Computed values

HSE06 predicts that 15R-SiC in R3m (+1% biaxial strain in the (0001) plane) has a calculated electronic band gap of 2.84 eV. Experiment gives unstrained SiC (15R, R3m) a band gap of 3.02 eV (0 K, indirect).
GW (G₀W₀@PBE) gives tetragonal K2NaCl3 in #139 (biaxially strained by -3% in the (001) plane) a calculated electronic band gap of 7.84 eV.
GGA-PBE gives rhombohedral InFeNiO4 in #160 a calculated electronic band gap of 0.00 eV.
r2SCAN+D4 predicts that rock-salt RbCl in Fm-3m has a calculated electronic band gap of 5.59 eV. Measurements on it find a band gap of 8.2 eV (rocksalt, 80 K, direct, Γ15(3/2)-Γ1 interband threshold, optical absorption).
rev-vdW-DF2 gives orthorhombic WMo3Te8 in #44 a calculated electronic band gap of 0.73 eV.
HSE06@PBE gives orthorhombic CdSnMgO3 in #25 a calculated electronic band gap of 1.19 eV.
HSE06@PBE gives trigonal W3MoS7Se in #156 (biaxially strained by +2% in the (0001) plane) a calculated electronic band gap of 0.70 eV.
r²SCAN predicts that a two-dimensional crystal of molybdenum diselenide has a calculated electronic band gap of 1.53 eV.
LDA gives NiCrO4 in Cmcm (+1.6% biaxial strain in the (001) plane) a calculated electronic band gap of 0.00 eV.
HSE06 predicts that monoclinic ScGaAl2N4 in #6 (+2.25% [010] uniaxial strain) has a calculated electronic band gap of 4.30 eV.
r²SCAN predicts that monoclinic Ti5MoN6 in #12 (-3.6% [001] uniaxial strain) has a calculated electronic band gap of 0.00 eV.
GGA-PBEsol predicts that Si2Sb2O in Cmc21 (remark: doubtful: the gap is so narrow that the bands may be crossed or inverted) has a calculated electronic band gap of 0.05 eV.